DFT results

compound & case & theory & remark & shortest Mn–Al interatomic distance involving the solute [angstrom] & shortest Mn–Ni interatomic distance involving the solute [angstrom] & shortest Mn–C interatomic distance involving the solute [angstrom] & net atomic charge of the Mn solute (Bader) [e] & magnetic moment of the Mn solute (Hirshfeld) [μ_B] & Voronoi cell volume of the Mn solute [Å³] \\
\hline
Mn substituting for Ni at the coincidence interface of NiAl(110) with two sheets of graphene & most stable site, one solute atom per 1.04 nm², matched at 9:20 surface cells, rotated by 30°, graphene strained by 0.8% and -1.2% & r2SCAN+rVV10 & an idealized interface, with no sites tried inside the graphene & 2.62 & 2.81 & 3.58 & -0.01 & 3.95 & 17.7 \\